According to HISS, a P substitutional on B in tetragonal Rh₅TiSc₂B₂ (P4/mbm) (1 in 8) has an average DOS within approximately ±0.4 eV of the Fermi level of 0.182 states/eV per atom.
According to PBEsol, a neutral Sb interstitial in Ti6CSb2 (P-62m) (27-atom cell) has an average DOS within approximately ±0.4 eV of the Fermi level of 0.744 states/eV per atom.
According to rVV10, a neutral interstitial F atom in trigonal V₂W₂S₅Se₃ (P3m1) (36-atom cell) has an average DOS within approximately ±0.4 eV of the Fermi level of 0.318 states/eV per atom, a spin polarisation near the Fermi level of -14.61 %, a total magnetization of the cell of 3.028 μB and a largest atomic spin magnetic moment of 0.819 μB.
According to WC, tetragonal Ru₄NbTa₃ (P4/mmm) has an average DOS within approximately ±0.4 eV of the Fermi level of 0.843 states/eV per atom.